| formula | space group | method | result | experimental value |
|---|---|---|---|---|
| tetragonal Cs<sub>16</sub>Ag<sub>7</sub>Nd<sub>8</sub>VBr<sub>48</sub> | I4/mmm, tetragonal | HSEsol | density ρ 4.57 g/cm3; decomposition energy (negative if stable) 55 meV/atom | - |
| SmMn<sub>2</sub>O<sub>5</sub> mullite | - | r2SCAN+U | density ρ 6.22 g/cm3; decomposition energy (negative if stable) -81 meV/atom | density 6.25 g/cm³ (X-ray) |
| cubic YAl | Pm-3m, cubic | DFT (PBEsol) | density ρ 4.25 g/cm3; decomposition energy (negative if stable) 11 meV/atom; Fermi-level density of states 0.33 per eV per atom | YAl (Cmcm): density 3.921 g/cm³ (X-ray density) |
| Rb2PtC2 | P-3m1 | r2SCAN meta-GGA | density ρ 4.93 g/cm3; decomposition energy (negative if stable) -50 meV/atom; crystal binding energy relative to isolated atoms 4.64 eV/atom | - |
| monoclinic SbPO<sub>4</sub> | P2<sub>1</sub>/m, monoclinic | rev-vdW-DF2 | density ρ 4.38 g/cm3; decomposition energy (negative if stable) -70 meV/atom | density 4.45 g/cm³ (X-ray density) |
| ThRh2In2 | P4/nmm | r2SCAN meta-GGA | density ρ 10.34 g/cm3; decomposition energy (negative if stable) 178 meV/atom; crystal binding energy relative to isolated atoms 4.88 eV/atom; Fermi-level density of states 0.78 per eV per atom | - |
| hexagonal Nd<sub>5</sub>Si<sub>3</sub>N | P6<sub>3</sub>/mcm, hexagonal | r2SCAN meta-GGA | density ρ 6.18 g/cm3; Fermi-level density of states 0.131 per eV per atom | - |
| tetragonal MnTi<sub>2</sub>O<sub>4</sub> | I4<sub>1</sub>/a, tetragonal | r2SCAN+U+rVV10 | density ρ 4.41 g/cm3; decomposition energy (negative if stable) -3 meV/atom | MnTi2O4 (spinel, Fd-3m): density 4.37 g/cm³ (pycnometry) |
| α-CaF<sub>2</sub> | - | r2SCAN meta-GGA | density ρ 3.22 g/cm3; decomposition energy (negative if stable) -1359 meV/atom; crystal binding energy relative to isolated atoms 5.53 eV/atom | density 3.18 g/cm³ (natural), cohesive energy 1548 kJ/mol, or 5.348 eV per atom (enthalpy of atomization) |
| tetragonal Ba<sub>2</sub>Gd<sub>2</sub>O<sub>5</sub> | P4mm, tetragonal | r2SCAN meta-GGA | density ρ 6.52 g/cm3; decomposition energy (negative if stable) 105 meV/atom; crystal binding energy relative to isolated atoms 6.14 eV/atom | - |
| triclinic Y<sub>2</sub>Ge<sub>2</sub>O<sub>7</sub> | P-1, triclinic | r2SCAN meta-GGA | density ρ 5.19 g/cm3; decomposition energy (negative if stable) 30 meV/atom; crystal binding energy relative to isolated atoms 6.09 eV/atom | - |
| monoclinic Rh<sub>4</sub>Si<sub>5</sub> | P2<sub>1</sub>/m, monoclinic | r2SCAN meta-GGA | density ρ 7.20 g/cm3; decomposition energy (negative if stable) -1 meV/atom; crystal binding energy relative to isolated atoms 5.77 eV/atom; Fermi-level density of states 0.13 per eV per atom | density 7.32 g/cm³ (Rh4Si5 type) |
| Ni5Ga2Sb | I4/mmm | r2SCAN meta-GGA | density ρ 9.37 g/cm3; decomposition energy (negative if stable) 93 meV/atom; crystal binding energy relative to isolated atoms 4.16 eV/atom; Fermi-level density of states 0.46 per eV per atom | - |
| L12 Ni<sub>3</sub>Ge | - | DFT (PBEsol) | density ρ 9.43 g/cm3; decomposition energy (negative if stable) -50 meV/atom; Fermi-level density of states 0.51 per eV per atom | - |
| triclinic CuZn<sub>3</sub>InS<sub>5</sub> | P1, triclinic | r2SCAN meta-GGA | density ρ 4.39 g/cm3; decomposition energy (negative if stable) 11 meV/atom; crystal binding energy relative to isolated atoms 3.37 eV/atom | - |
| trigonal ErMoF<sub>6</sub> | P312, trigonal | r2SCAN+U | density ρ 5.25 g/cm3; decomposition energy (negative if stable) 61 meV/atom | - |